Relaxed structures from a DFT study of these cases:
- tetrakis(dimethylamido)hafnium adsorbed on a full inhibitor layer of (diethylamino)trimethylsilane (bound by SiMe3(NEt2) → SiC7H18N* + ½ H2; 1.9 per nm²) on bare Ru(0001)
- the reaction Hf(NMe2)4 → C8H23HfN4* + H* (by C-H scission; Hf(NMe2)4 = tetrakis(dimethylamido)hafnium) at a full inhibitor layer of (diethylamino)trimethylsilane (bound by SiMe3(NEt2) → SiC7H18N* + ½ H2; 1.9 per nm²) on bare Ru(0001)
- the reaction [C7H18NSi]* + Hf(NMe2)4 → NMe2* + [C7H18NSi]Hf(NMe2)3* (Hf(NMe2)4 = tetrakis(dimethylamido)hafnium) at a full inhibitor layer of (diethylamino)trimethylsilane (bound by SiMe3(NEt2) → SiC7H18N* + ½ H2; 1.9 per nm²) on bare Ru(0001)
- the reaction Hf(NMe2)4 → Hf(NMe2)3* + NMe2* (Hf(NMe2)4 = tetrakis(dimethylamido)hafnium) at a full inhibitor layer of (diethylamino)trimethylsilane (bound by SiMe3(NEt2) → SiC7H18N* + ½ H2; 1.9 per nm²) on bare Ru(0001)
- tetrakis(dimethylamido)hafnium adsorbed on a full inhibitor layer of (diethylamino)trimethylsilane (bound by SiMe3(NEt2) → SiC7H18N* + ½ H2; 1.9 per nm²), less one molecule per cell, on bare Ru(0001)
- the reaction Hf(NMe2)4 → C8H23HfN4* + H* (by C-H scission; Hf(NMe2)4 = tetrakis(dimethylamido)hafnium) at a full inhibitor layer of (diethylamino)trimethylsilane (bound by SiMe3(NEt2) → SiC7H18N* + ½ H2; 1.9 per nm²), less one molecule per cell, on bare Ru(0001)

They can include metastable forms and reference structures, such as a clean host or a free molecule. Learned potentials proposed many of the starting structures, and made any amorphous part.

A slab (C21H54N3Ru100Si3), relaxed in r2SCAN+rVV10 with the first 50 atoms held:
181
Lattice="13.485 0 0 -6.7425 11.6784 0 0 0 25" pbc="T T F"
Ru 0 1.557 6
Ru 2.697 1.557 6
Ru 5.394 1.557 6
Ru 8.091 1.557 6
Ru 10.788 1.557 6
Ru -1.349 3.893 6
Ru 1.348 3.893 6
Ru 4.045 3.893 6
Ru 6.742 3.893 6
Ru 9.439 3.893 6
Ru -2.697 6.229 6
Ru 0 6.229 6
Ru 2.697 6.229 6
Ru 5.394 6.229 6
Ru 8.091 6.229 6
Ru -4.046 8.564 6
Ru -1.349 8.564 6
Ru 1.348 8.564 6
Ru 4.045 8.564 6
Ru 6.742 8.564 6
Ru -5.394 10.9 6
Ru -2.697 10.9 6
Ru 0 10.9 6
Ru 2.697 10.9 6
Ru 5.394 10.9 6
Ru 1.348 0.779 8.126
Ru 4.045 0.779 8.126
Ru 6.742 0.779 8.126
Ru 9.439 0.779 8.126
Ru 12.136 0.779 8.126
Ru 0 3.114 8.126
Ru 2.697 3.114 8.126
Ru 5.394 3.114 8.126
Ru 8.091 3.114 8.126
Ru 10.788 3.114 8.126
Ru -1.349 5.45 8.126
Ru 1.348 5.45 8.126
Ru 4.045 5.45 8.126
Ru 6.742 5.45 8.126
Ru 9.439 5.45 8.126
Ru -2.697 7.786 8.126
Ru 0 7.786 8.126
Ru 2.697 7.786 8.126
Ru 5.394 7.786 8.126
Ru 8.091 7.786 8.126
Ru -4.046 10.121 8.126
Ru -1.349 10.121 8.126
Ru 1.348 10.121 8.126
Ru 4.045 10.121 8.126
Ru 6.742 10.121 8.126
Ru 0.005 1.563 10.246
Ru -1.338 3.891 10.243
Ru 6.745 3.89 10.236
Ru 9.435 3.892 10.211
Ru 5.4 6.227 10.246
Ru -4.048 8.573 10.25
Ru -1.349 8.565 10.249
Ru 1.344 8.573 10.226
Ru 6.749 8.563 10.244
Ru 0.002 10.899 10.246
Ru 2.7 1.56 10.26
Ru 5.395 1.558 10.258
Ru 8.097 1.56 10.256
Ru 10.783 1.551 10.282
Ru 1.351 3.898 10.256
Ru 4.047 3.891 10.255
Ru -2.694 6.222 10.26
Ru 0.016 6.23 10.264
Ru 2.684 6.233 10.253
Ru 8.097 6.228 10.253
Ru 4.032 8.57 10.258
Ru -5.382 10.888 10.263
Ru -2.706 10.898 10.258
Ru 2.698 10.911 10.264
Ru 5.401 10.885 10.263
Ru 1.33 0.774 12.314
Ru 4.083 0.793 12.298
Ru 6.723 0.776 12.284
Ru 12.135 0.78 12.291
Ru -0.023 3.114 12.28
Ru 2.712 3.105 12.303
Ru 5.412 3.109 12.291
Ru 8.092 3.133 12.338
Ru 10.814 3.118 12.322
Ru 9.43 5.447 12.335
Ru -1.322 5.464 12.286
Ru 4.074 5.466 12.3
Ru 6.744 5.469 12.285
Ru -2.667 7.772 12.292
Ru 0.002 7.806 12.292
Ru 2.727 7.761 12.343
Ru 5.414 7.812 12.289
Ru 8.074 7.765 12.279
Ru -1.31 10.122 12.282
Ru 1.349 10.103 12.285
Ru 4.031 10.129 12.307
Ru 9.409 0.771 12.394
Ru 1.334 5.414 12.391
Ru -4.001 10.078 12.397
Ru 6.766 10.16 12.359
C 9.409 3.784 13.944
C 3.651 6.954 14.11
H 1.147 0.519 14.231
H 10.503 3.419 14.161
H 4.138 5.915 14.194
C -6.361 11.339 14.155
H 9.422 4.864 14.306
H 3.594 0.798 14.418
H 1.955 3.205 14.413
H -2.61 8.16 14.388
H 12.961 0.108 14.602
H -0.593 5.687 14.647
H 4.438 7.591 14.554
H -4.33 7.729 14.559
H 4.051 10.549 14.58
H 6.992 0.545 14.725
H 6.99 7.823 14.828
N -3.895 9.773 14.817
H 1.324 10.863 14.793
H 3.295 4.239 14.916
N 1.429 5.194 14.864
H -1.875 10.299 14.855
N 9.002 1.046 14.995
H 6.095 2.609 14.954
H -0.276 3.995 14.96
H 0.063 7.901 14.975
C -3.536 8.343 14.991
C 2.255 3.995 15.141
H 1.406 8.999 15.151
C 7.863 0.15 15.27
H 11.05 1.243 15.328
Si 8.596 2.785 15.295
C 0.014 5.009 15.268
Si 2.255 6.719 15.336
C 3.778 0.38 15.423
H 6.637 4.212 15.407
Si -5.593 10.137 15.363
C -2.789 10.564 15.416
C 0.984 8.074 15.542
C 6.783 3.144 15.612
C 6.95 8.545 15.648
C 3.854 10.848 15.622
C 10.228 0.635 15.726
H 4.679 0.853 15.816
H 5.898 8.819 15.774
H 2.934 0.685 16.038
H 3.087 10.184 16.022
H 4.77 10.682 16.193
H -3.217 6.753 16.375
C -3.231 7.845 16.402
C 2.172 3.378 16.533
H -2.634 10.24 16.452
H 2.995 2.672 16.642
H 7.274 8.057 16.573
H 0.728 8.225 16.596
H 1.239 2.83 16.681
H 6.517 2.961 16.658
C -0.37 5.245 16.728
C 0.753 11.621 16.735
H 10.138 0.881 16.792
H -1.452 5.124 16.816
H -2.255 8.172 16.765
H -0.116 10.961 16.792
C 9.429 3.33 16.899
H 10.518 3.28 16.853
H 3.886 5.799 17.014
H -0.135 6.26 17.049
C 3.105 6.563 17.012
H 1.191 0.322 17.09
H 9.152 4.374 17.08
H -3.992 8.153 17.122
C -5.581 10.91 17.094
H 7.238 0.882 17.23
H 3.596 7.52 17.218
H 2.27 4.12 17.323
H 1.558 11.151 17.301
H 0.097 4.549 17.421
H 6.982 10.614 17.603
H -4.75 10.554 17.71
H 9.099 2.753 17.768
H 2.42 6.364 17.841

A slab (C29H78HfN7Ru100Si3), relaxed in r2SCAN+rVV10 with the first 50 atoms held:
218
Lattice="13.485 0 0 -6.7425 11.6784 0 0 0 30" pbc="T T F"
Ru 0 1.557 6
Ru 2.697 1.557 6
Ru 5.394 1.557 6
Ru 8.091 1.557 6
Ru 10.788 1.557 6
Ru -1.349 3.893 6
Ru 1.348 3.893 6
Ru 4.045 3.893 6
Ru 6.742 3.893 6
Ru 9.439 3.893 6
Ru -2.697 6.229 6
Ru 0 6.229 6
Ru 2.697 6.229 6
Ru 5.394 6.229 6
Ru 8.091 6.229 6
Ru -4.046 8.564 6
Ru -1.349 8.564 6
Ru 1.348 8.564 6
Ru 4.045 8.564 6
Ru 6.742 8.564 6
Ru -5.394 10.9 6
Ru -2.697 10.9 6
Ru 0 10.9 6
Ru 2.697 10.9 6
Ru 5.394 10.9 6
Ru 1.348 0.779 8.126
Ru 4.045 0.779 8.126
Ru 6.742 0.779 8.126
Ru 9.439 0.779 8.126
Ru 12.136 0.779 8.126
Ru 0 3.114 8.126
Ru 2.697 3.114 8.126
Ru 5.394 3.114 8.126
Ru 8.091 3.114 8.126
Ru 10.788 3.114 8.126
Ru -1.349 5.45 8.126
Ru 1.348 5.45 8.126
Ru 4.045 5.45 8.126
Ru 6.742 5.45 8.126
Ru 9.439 5.45 8.126
Ru -2.697 7.786 8.126
Ru 0 7.786 8.126
Ru 2.697 7.786 8.126
Ru 5.394 7.786 8.126
Ru 8.091 7.786 8.126
Ru -4.046 10.121 8.126
Ru -1.349 10.121 8.126
Ru 1.348 10.121 8.126
Ru 4.045 10.121 8.126
Ru 6.742 10.121 8.126
Ru 0.003 1.568 10.239
Ru 2.702 1.565 10.237
Ru 5.4 1.559 10.242
Ru 9.431 3.899 10.207
Ru -2.698 6.224 10.248
Ru 5.387 6.23 10.24
Ru 8.087 6.223 10.228
Ru -1.35 8.57 10.24
Ru 1.345 8.562 10.247
Ru 6.745 8.563 10.231
Ru -5.382 10.886 10.248
Ru 10.768 1.548 10.283
Ru 8.109 1.581 10.279
Ru -1.344 3.883 10.252
Ru 1.349 3.896 10.253
Ru 4.048 3.899 10.263
Ru 6.769 3.883 10.258
Ru 0.013 6.23 10.258
Ru 2.681 6.236 10.265
Ru -4.047 8.578 10.251
Ru 4.037 8.563 10.256
Ru -2.705 10.893 10.251
Ru 0.001 10.907 10.252
Ru 2.7 10.905 10.258
Ru 5.399 10.888 10.258
Ru 1.339 0.783 12.285
Ru 4.076 0.795 12.278
Ru 6.7 0.762 12.291
Ru 12.145 0.775 12.286
Ru -0.002 3.108 12.277
Ru 2.727 3.106 12.288
Ru 5.362 3.104 12.311
Ru 10.835 3.112 12.333
Ru 4.054 5.442 12.285
Ru -1.333 5.459 12.273
Ru 6.708 5.502 12.315
Ru 9.455 5.531 12.341
Ru 8.086 7.744 12.276
Ru -2.691 7.771 12.284
Ru -0.033 7.802 12.294
Ru 5.436 7.795 12.278
Ru -1.335 10.141 12.276
Ru 1.335 10.099 12.278
Ru 4.062 10.103 12.291
Ru 6.756 10.165 12.345
Ru 1.333 5.405 12.38
Ru 2.718 7.765 12.359
Ru -4.011 10.099 12.39
Ru 9.421 0.676 12.453
Ru 8.127 3.098 12.643
H 6.738 3.934 13.399
C 9.588 4.091 13.748
H 10.6 3.456 14.059
C -6.42 11.461 14.083
H 1.148 0.584 14.166
C 3.072 7.382 14.45
H 12.928 0.317 14.485
H 3.508 1.081 14.528
H -0.876 5.22 14.497
H 2.024 3.277 14.583
H 3.869 6.629 14.585
H -4.291 7.87 14.642
H -2.628 8.427 14.551
H 0.66 10.906 14.577
Si 8.131 1.958 14.727
H -0.724 7.305 14.664
H 4.613 10.408 14.653
N 9.119 0.402 14.756
H 9.438 4.506 14.752
H 7.483 5.387 14.849
H 6.977 7.918 14.759
H 0.193 8.788 14.788
H 2.133 9.991 14.815
H -0.247 3.634 14.878
N 1.176 5.16 14.933
H 3.485 8.295 14.898
N -4.025 9.938 14.899
H 5.958 0.648 14.972
H 5.727 2.363 15.021
H 3.158 4.537 15.013
H -2.071 10.648 15.036
H 11.014 1.212 15.085
H 5.335 5.001 15.118
C -3.573 8.545 15.116
C 1.596 10.889 15.149
C -0.197 4.689 15.189
C 2.178 4.133 15.27
C 0.029 7.823 15.272
Si -5.748 10.25 15.338
C 6.389 1.567 15.371
Si 1.605 6.831 15.415
C 10.369 0.455 15.544
C 3.389 0.626 15.524
C -3.032 10.831 15.541
C 6.859 8.627 15.581
C 4.353 10.815 15.643
H 5.786 8.783 15.705
H 2.376 0.84 15.855
C 7.574 5.665 15.9
H 4.071 1.14 16.199
C 5.363 4.924 16.213
H 8.497 6.114 16.248
H 3.787 10.056 16.182
H 5.277 10.977 16.195
C 8.785 2.768 16.34
H 9.828 3.087 16.347
H -0.42 8.011 16.252
H 6.346 1.531 16.468
H 5.322 3.866 16.482
H -3.028 7.032 16.505
C -3.322 8.084 16.549
H 7.231 8.17 16.502
H 10.157 0.791 16.565
H 8.161 3.629 16.568
H -1.814 4.47 16.568
C -0.787 4.848 16.59
H 4.494 5.431 16.635
H -2.906 10.533 16.589
C 1.275 10.781 16.641
C 2.175 3.596 16.7
N 6.584 5.533 16.736
H 0.571 9.963 16.801
H 1.318 2.944 16.882
H 3.071 2.994 16.852
H -0.831 5.897 16.886
H 7.553 0.013 17.016
H -2.505 8.617 17.038
H 0.715 0.379 17.123
C -5.814 10.986 17.103
H 8.644 2.048 17.154
H -4.213 8.167 17.178
H 2.159 10.581 17.25
C 2.046 6.954 17.261
H -0.243 4.3 17.359
H 2.165 4.392 17.446
H 3.006 6.502 17.523
H 2.128 8.023 17.488
H -4.874 10.832 17.643
H 6.886 10.489 17.679
H 1.28 6.54 17.924
H 9.219 4.588 18.524
H -3.157 5.957 18.473
H 6.222 8.319 18.456
H 4.472 8.521 18.476
H 5.046 2.402 18.593
H 4.395 4.023 18.867
Hf 6.668 5.65 18.889
C 9.57 5.46 19.092
C 5.33 8.211 19.088
C 5.046 3.25 19.295
H 7.35 1.885 19.403
N 8.471 6.359 19.41
N 6.389 3.759 19.522
H -3.84 8.11 19.515
N 5.193 6.842 19.557
H 3.113 6.928 19.908
H 5.433 8.92 19.922
H 10.067 5.086 19.999
C 7.262 2.75 20.076
C 8.91 7.548 20.107
H 4.577 2.913 20.23
H 8.263 3.151 20.239
H 8.063 8.207 20.311
C 4.047 6.66 20.42
H 3.975 5.621 20.745
H 6.884 2.38 21.04
H -4.103 7.297 21.066
H 4.126 7.289 21.317

A slab (C29H78HfN7Ru100Si3, net moment 0.5 μB), relaxed in r2SCAN+rVV10 with the first 50 atoms held:
218
Lattice="13.485 0 0 -6.7425 11.6784 0 0 0 30" pbc="T T F"
Ru 0 1.557 6
Ru 2.697 1.557 6
Ru 5.394 1.557 6
Ru 8.091 1.557 6
Ru 10.788 1.557 6
Ru -1.349 3.893 6
Ru 1.348 3.893 6
Ru 4.045 3.893 6
Ru 6.742 3.893 6
Ru 9.439 3.893 6
Ru -2.697 6.229 6
Ru 0 6.229 6
Ru 2.697 6.229 6
Ru 5.394 6.229 6
Ru 8.091 6.229 6
Ru -4.046 8.564 6
Ru -1.349 8.564 6
Ru 1.348 8.564 6
Ru 4.045 8.564 6
Ru 6.742 8.564 6
Ru -5.394 10.9 6
Ru -2.697 10.9 6
Ru 0 10.9 6
Ru 2.697 10.9 6
Ru 5.394 10.9 6
Ru 1.348 0.779 8.126
Ru 4.045 0.779 8.126
Ru 6.742 0.779 8.126
Ru 9.439 0.779 8.126
Ru 12.136 0.779 8.126
Ru 0 3.114 8.126
Ru 2.697 3.114 8.126
Ru 5.394 3.114 8.126
Ru 8.091 3.114 8.126
Ru 10.788 3.114 8.126
Ru -1.349 5.45 8.126
Ru 1.348 5.45 8.126
Ru 4.045 5.45 8.126
Ru 6.742 5.45 8.126
Ru 9.439 5.45 8.126
Ru -2.697 7.786 8.126
Ru 0 7.786 8.126
Ru 2.697 7.786 8.126
Ru 5.394 7.786 8.126
Ru 8.091 7.786 8.126
Ru -4.046 10.121 8.126
Ru -1.349 10.121 8.126
Ru 1.348 10.121 8.126
Ru 4.045 10.121 8.126
Ru 6.742 10.121 8.126
Ru 0.003 1.568 10.239
Ru 2.702 1.565 10.238
Ru 5.4 1.56 10.243
Ru 9.431 3.899 10.206
Ru -2.698 6.223 10.248
Ru 5.388 6.231 10.241
Ru 8.087 6.222 10.229
Ru -1.351 8.571 10.24
Ru 1.345 8.562 10.249
Ru 6.745 8.563 10.231
Ru -5.381 10.885 10.248
Ru 10.768 1.549 10.283
Ru 8.109 1.581 10.279
Ru -1.344 3.883 10.252
Ru 1.349 3.896 10.254
Ru 4.049 3.899 10.263
Ru 6.769 3.883 10.257
Ru 0.014 6.23 10.26
Ru 2.681 6.235 10.265
Ru -4.046 8.577 10.252
Ru 4.037 8.562 10.255
Ru -2.706 10.892 10.252
Ru 0.001 10.907 10.251
Ru 2.7 10.905 10.258
Ru 5.399 10.888 10.258
Ru 1.338 0.783 12.283
Ru 4.074 0.795 12.278
Ru 6.699 0.764 12.291
Ru 12.146 0.775 12.286
Ru -0.002 3.109 12.277
Ru 2.727 3.106 12.288
Ru 5.366 3.108 12.311
Ru 10.834 3.112 12.333
Ru 4.056 5.441 12.284
Ru -1.335 5.458 12.273
Ru 6.71 5.499 12.313
Ru 9.455 5.533 12.342
Ru 8.087 7.743 12.278
Ru -2.694 7.77 12.284
Ru -0.035 7.801 12.297
Ru 5.437 7.794 12.278
Ru -1.337 10.141 12.277
Ru 1.334 10.101 12.278
Ru 4.062 10.103 12.29
Ru 6.755 10.167 12.341
Ru 1.339 5.405 12.382
Ru 2.721 7.768 12.355
Ru -4.01 10.096 12.396
Ru 9.419 0.678 12.452
Ru 8.125 3.099 12.638
H 6.754 3.945 13.415
C 9.585 4.087 13.747
H 10.596 3.454 14.06
C -6.428 11.463 14.077
H 1.137 0.587 14.165
C 3.079 7.406 14.446
H 12.918 0.317 14.478
H 3.469 1.094 14.506
H -0.847 5.206 14.486
H 2.092 3.302 14.579
H 3.877 6.657 14.588
H -0.689 7.315 14.561
H -2.628 8.433 14.587
H 4.603 10.416 14.649
H 0.648 10.917 14.564
N 9.109 0.407 14.747
Si 8.124 1.965 14.727
H 9.427 4.507 14.747
H -4.286 7.868 14.701
H 6.97 7.922 14.737
H 0.2 8.808 14.795
H 2.12 9.997 14.8
H 5.931 0.679 14.941
H -0.198 3.625 14.863
N 1.206 5.171 14.917
H 3.486 8.322 14.892
N -4.033 9.947 14.904
H 5.73 2.397 15.033
H 3.202 4.583 15.018
H 7.584 5.62 14.988
H -2.085 10.674 15.043
H 11.002 1.218 15.089
C 1.584 10.895 15.136
C -0.161 4.681 15.176
H 5.432 5.262 15.18
C 0.029 7.821 15.227
C -3.57 8.559 15.153
C 2.225 4.162 15.265
Si -5.761 10.25 15.335
C 6.378 1.58 15.362
Si 1.611 6.848 15.406
C 10.356 0.459 15.542
C 3.363 0.649 15.507
C -3.051 10.857 15.539
C 6.844 8.627 15.562
C 4.341 10.82 15.64
H 5.77 8.787 15.673
H 2.353 0.863 15.849
C 7.68 5.741 16.068
H 4.051 1.173 16.169
H -0.48 7.96 16.186
H 3.775 10.058 16.176
H 5.264 10.98 16.194
C 8.773 2.774 16.334
H 9.818 3.085 16.348
C 5.425 5.064 16.258
H 5.318 3.984 16.398
H 6.336 1.52 16.457
H 8.154 3.644 16.544
H 8.619 6.079 16.486
H 7.201 8.162 16.483
H 10.137 0.792 16.562
H -1.778 4.44 16.55
C -0.755 4.831 16.576
H -3.013 7.092 16.591
C -3.311 8.144 16.599
H -2.929 10.573 16.591
C 1.259 10.781 16.627
C 2.221 3.627 16.696
H 4.562 5.56 16.707
H 0.556 9.961 16.782
H 1.375 2.961 16.873
H 3.128 3.042 16.853
N 6.656 5.543 16.878
H -0.815 5.879 16.873
H 7.535 0.01 17.004
H 0.655 0.375 17.11
H -2.496 8.696 17.067
C -5.838 10.989 17.097
H 8.617 2.062 17.152
H -4.2 8.242 17.229
H 2.141 10.579 17.237
H -0.207 4.29 17.346
C 2.031 6.982 17.254
H 2.195 4.424 17.439
H 2.988 6.531 17.527
H 2.112 8.052 17.478
H -4.892 10.871 17.633
H 6.881 10.469 17.679
H 1.259 6.572 17.912
H 5.11 2.32 18.543
H -3.124 5.796 18.522
H 9.236 4.44 18.61
H 6.311 8.228 18.576
H 4.56 8.435 18.561
H 4.449 3.933 18.841
Hf 6.729 5.541 19.004
C 9.621 5.305 19.168
C 5.405 8.122 19.189
C 5.074 3.141 19.275
H 7.37 1.77 19.451
N 8.547 6.213 19.536
N 6.4 3.64 19.595
H -3.74 7.949 19.606
N 5.257 6.753 19.655
H 3.169 6.845 19.958
H 5.492 8.831 20.025
H 10.15 4.918 20.051
C 7.248 2.61 20.151
H 4.552 2.773 20.169
C 9.024 7.393 20.221
H 8.239 3.008 20.376
C 4.09 6.572 20.49
H 8.193 8.059 20.46
H 4.007 5.531 20.807
H 6.828 2.204 21.082
H -3.955 7.132 21.162
H 4.146 7.195 21.394

A slab (C21H54N3Ru100Si3), relaxed in r2SCAN+rVV10 with the first 50 atoms held:
181
Lattice="13.485 0 0 -6.7425 11.6784 0 0 0 25" pbc="T T F"
Ru 0 1.557 6
Ru 2.697 1.557 6
Ru 5.394 1.557 6
Ru 8.091 1.557 6
Ru 10.788 1.557 6
Ru -1.349 3.893 6
Ru 1.348 3.893 6
Ru 4.045 3.893 6
Ru 6.742 3.893 6
Ru 9.439 3.893 6
Ru -2.697 6.229 6
Ru 0 6.229 6
Ru 2.697 6.229 6
Ru 5.394 6.229 6
Ru 8.091 6.229 6
Ru -4.046 8.564 6
Ru -1.349 8.564 6
Ru 1.348 8.564 6
Ru 4.045 8.564 6
Ru 6.742 8.564 6
Ru -5.394 10.9 6
Ru -2.697 10.9 6
Ru 0 10.9 6
Ru 2.697 10.9 6
Ru 5.394 10.9 6
Ru 1.348 0.779 8.126
Ru 4.045 0.779 8.126
Ru 6.742 0.779 8.126
Ru 9.439 0.779 8.126
Ru 12.136 0.779 8.126
Ru 0 3.114 8.126
Ru 2.697 3.114 8.126
Ru 5.394 3.114 8.126
Ru 8.091 3.114 8.126
Ru 10.788 3.114 8.126
Ru -1.349 5.45 8.126
Ru 1.348 5.45 8.126
Ru 4.045 5.45 8.126
Ru 6.742 5.45 8.126
Ru 9.439 5.45 8.126
Ru -2.697 7.786 8.126
Ru 0 7.786 8.126
Ru 2.697 7.786 8.126
Ru 5.394 7.786 8.126
Ru 8.091 7.786 8.126
Ru -4.046 10.121 8.126
Ru -1.349 10.121 8.126
Ru 1.348 10.121 8.126
Ru 4.045 10.121 8.126
Ru 6.742 10.121 8.126
Ru 8.099 1.548 10.231
Ru 0 1.563 10.245
Ru -1.341 3.888 10.25
Ru 4.041 3.887 10.234
Ru 6.734 3.898 10.247
Ru 9.458 3.901 10.238
Ru 5.403 6.214 10.246
Ru 8.1 6.225 10.244
Ru 1.348 8.569 10.225
Ru 4.034 8.564 10.25
Ru 6.763 8.562 10.245
Ru 2.699 1.564 10.264
Ru 5.388 1.566 10.262
Ru 10.787 1.56 10.253
Ru 1.345 3.904 10.261
Ru -2.698 6.229 10.259
Ru 0.013 6.232 10.26
Ru 2.681 6.23 10.258
Ru -4.039 8.57 10.26
Ru -1.352 8.563 10.257
Ru -5.387 10.894 10.265
Ru -2.699 10.906 10.262
Ru 0.004 10.893 10.26
Ru 2.694 10.896 10.254
Ru 5.396 10.901 10.25
Ru 9.486 0.748 12.299
Ru 1.352 0.805 12.291
Ru 4.022 0.809 12.301
Ru 6.752 0.779 12.315
Ru 12.112 0.795 12.294
Ru -0.013 3.089 12.29
Ru 2.717 3.092 12.297
Ru 8.108 3.112 12.291
Ru 10.806 3.115 12.301
Ru -1.365 5.452 12.299
Ru 4.052 5.451 12.3
Ru 6.767 5.459 12.297
Ru 9.444 5.451 12.292
Ru -2.675 7.759 12.293
Ru -0.003 7.811 12.285
Ru 2.74 7.755 12.344
Ru 5.403 7.787 12.27
Ru -1.315 10.113 12.298
Ru 1.376 10.106 12.302
Ru 6.732 10.083 12.31
Ru 4.022 10.153 12.295
Ru 5.461 3.087 12.391
Ru 1.313 5.438 12.397
Ru 8.085 7.807 12.36
Ru -3.995 10.154 12.402
C 6.746 2.411 13.969
H 7.893 2.721 14.062
C 3.626 6.907 14.11
H 6.81 1.272 14.19
H 3.984 5.817 14.199
C 7.234 8.639 14.17
H 0.655 0.229 14.256
H 6.766 9.677 14.25
H -0.727 6.051 14.499
H 1.553 3.345 14.564
H 4.453 7.479 14.564
H 6.464 7.983 14.609
H -2.002 9.227 14.6
H -1.908 10.978 14.746
H 3.071 0.601 14.945
N 1.233 5.397 14.875
H -2.884 7.211 14.866
H 0.266 8.394 14.898
N -3.848 10.207 14.856
H -0.582 4.377 15.009
H 7.119 5.299 14.98
H 2.96 4.225 15.125
C -0.212 5.387 15.217
H 9.12 6.372 15.245
H 1.773 9.248 15.157
C -2.395 10.082 15.165
C 1.008 0.217 15.305
C 1.883 4.118 15.283
Si 2.211 6.842 15.329
Si -4.828 8.772 15.362
C -4.283 11.51 15.438
C -3.762 7.243 15.519
C 1.181 8.392 15.5
H 5.466 5.244 15.585
H 0.866 1.223 15.698
Si 6.516 3.022 15.75
H 8.863 0.8 15.765
H 4.154 2.4 15.771
C 6.479 4.887 15.774
H -6.42 11.232 15.832
H 9.07 4.109 15.927
H 7.259 0.512 16.416
H 9.986 2.716 16.427
C 4.977 2.272 16.476
H 0.916 8.552 16.55
H -4.027 11.527 16.505
C 8.195 1.048 16.61
N 7.913 2.483 16.633
C -0.628 5.825 16.62
H -3.433 7.116 16.555
C -1.991 9.933 16.63
H 5.092 1.202 16.659
C 9.112 3.325 16.694
C 1.611 3.594 16.689
H 6.811 5.293 16.733
H -1.686 5.591 16.743
H -0.901 9.954 16.684
H 2.199 2.686 16.832
H 0.562 3.328 16.825
H -0.515 6.901 16.756
C 2.999 6.621 17.028
H 3.658 5.752 17.094
H -2.324 8.983 17.052
C 7.996 8.999 17.115
H 3.614 7.507 17.219
H 7.192 9.728 17.221
H -2.362 10.739 17.264
H 4.715 2.75 17.423
H -0.078 5.32 17.411
H 7.596 8.03 17.434
H 1.898 4.297 17.469
H 2.261 6.559 17.831
H -4.696 9.264 17.82
H 2.207 11.115 17.83
C 8.802 0.517 17.901
H 9.776 0.97 18.097
C 9.318 3.969 18.06
H 10.232 4.568 18.076
H 8.479 4.623 18.306
H 8.149 0.729 18.75
H 9.388 3.213 18.843
